Li$_3$CrO$_4$ in Pmn2$_1$, neutral lithium antisite on the chromium site (Li$_{Cr}$), 32-atom cell / r²SCAN / net spin moment of the cell: 1 μB / largest spin moment on one atom: 0.641 μB
B$_2$PN in P$\bar{4}$m2, oxygen incorporated on the phosphorus sublattice (O$_{P}$), 1 in 8 / GGA-PBEsol / net spin moment of the cell: 0.978 μB / largest spin moment on one atom: 0.069 μB